Simulation summary

compound & method & remark & Ea for hopping along the second-fastest diffusion direction [eV] & Ea (exchange mechanism, adatom with surface atom) [eV] \\
\hline
one Co adatom on the Cu(110) surface biaxially compressed by 1.5% & DFT (PBEsol) & not checked against measurements & 1.690 & 0.324 \\